| crystal | case | theory | remark | result |
|---|---|---|---|---|
| amorphous HfO2 with 6.7 OH per nm², after adsorbing 1.7 HCl per nm² | 1.20 nm² cell | r²SCAN+rVV10 | a rebuilt layer, which a real surface needn't reach; one patch of a glass that a learned potential made | mean Bader charge before the modification (surface O bonded to 1 H of the added atoms) -1.33 e; mean Bader charge after the modification (surface O bonded to 1 H of the added atoms) -1.31 e; mean length of the intact back bonds to Hf before the modification (surface O bonded to 1 H of the added atoms) 2.158 Å; mean length of the intact back bonds to Hf after the modification (surface O bonded to 1 H of the added atoms) 2.300 Å |
| silver (111) surface, bare before adsorption, with 10.4 × 10¹⁴ O atoms/cm² adsorbed | 0.86 nm² supercell | r²SCAN+rVV10 | a rebuilt layer, which a real surface needn't reach | mean Bader charge before the modification (lifted surface Ag bonded to 2 O of the added atoms) -0.02 e; mean Bader charge after the modification (lifted surface Ag bonded to 2 O of the added atoms) 0.55 e; mean length of the intact back bonds to Ag before the modification (lifted surface Ag bonded to 2 O of the added atoms) 2.883 Å; mean length of the intact back bonds to Ag after the modification (lifted surface Ag bonded to 2 O of the added atoms) 2.944 Å |
| SrO-terminated (001) surface of tetragonal SrTiO3, bare before adsorbing 14.9 HCl per nm² | 1.21 nm² supercell | r²SCAN+rVV10 | a lower structure may exist; a rebuilt layer, which a real surface needn't reach | mean Bader charge before the modification (lifted surface O bonded to 2 H of the added atoms) -1.39 e; mean Bader charge after the modification (lifted surface O bonded to 2 H of the added atoms) -1.27 e; mean length of the intact back bonds to Sr before the modification (lifted surface O bonded to 2 H of the added atoms) 2.759 Å; mean length of the intact back bonds to Sr after the modification (lifted surface O bonded to 2 H of the added atoms) 2.663 Å |
| rearranged form of bare C54-TiSi2(001), after adsorbing 7.7 F per nm² | 1.57 nm² supercell | r²SCAN+rVV10 | a rebuilt layer, which a real surface needn't reach | mean Bader charge before the modification (surface Si bonded to 3 F of the added atoms) -0.29 e; mean Bader charge after the modification (surface Si bonded to 3 F of the added atoms) 1.95 e; mean length of the intact back bonds to Si before the modification (surface Si bonded to 3 F of the added atoms) 2.378 Å; mean length of the intact back bonds to Si after the modification (surface Si bonded to 3 F of the added atoms) 2.317 Å |
| GaN(0001) with a 3/4 ratio of F to top-layer Ga, after replacement of 2.9 N per nm² with 3 F per N | 1.05 nm² supercell | r²SCAN+rVV10 | a rebuilt layer, which a real surface needn't reach; the polar slab has an unscreened field | mean Bader charge before the modification (lifted surface Ga bonded to 3 F of the added atoms) 1.79 e; mean Bader charge after the modification (lifted surface Ga bonded to 3 F of the added atoms) 2.17 e; mean length of the intact back bonds to F before the modification (lifted surface Ga bonded to 3 F of the added atoms) 1.964 Å; mean length of the intact back bonds to F after the modification (lifted surface Ga bonded to 3 F of the added atoms) 1.923 Å |
| initially bare cubic TaN(100) after substitution of 7.8 N per nm², each by 2 O | 0.77 nm² supercell | r²SCAN+rVV10 | a rebuilt layer, which a real surface needn't reach; r2SCAN+rVV10's magnetism here may be an artefact; the slab may be too thin; the starting surface has a lower form | mean Bader charge before the modification (surface Ta bonded to 1 O of the added atoms) 1.65 e; mean Bader charge after the modification (surface Ta bonded to 1 O of the added atoms) 1.70 e; mean length of the intact back bonds to N before the modification (surface Ta bonded to 1 O of the added atoms) 2.222 Å; mean length of the intact back bonds to N after the modification (surface Ta bonded to 1 O of the added atoms) 2.228 Å |